Computed values

Calculations on CdPb2SeS2 (No. 15) with HISS (remark: doubtful: it includes the strain energy of another functional's geometry) yield a mixing energy relative to Pb2CdS3 and Pb2CdSe3 in the Immm structure of 2.152 meV atom⁻¹.